DFT results

Compound & Case & Functional & Remark & Shortest Hf-F bond length between adsorbate and surface [angstrom] & Shortest N-Ga bond length between adsorbate and surface [angstrom] & Largest adsorption-induced change in Hf-N bond length [angstrom] & Largest adsorption-induced change in Hf-C bond length [angstrom] & Largest adsorption-induced change in C-N bond length [angstrom] \\
\hline
HfCp(NMe2)3 adsorbed on fluorinated β-Ga2O3(010), with 2.9 terminal F and 8.7 bridging F per nm² & coverage 0.73 per nm², intact & r2SCAN+rVV10 & the surface is metastable, as it has a lower form & 2.15 & 2.02 & 0.252 & -0.066 & 0.059 \\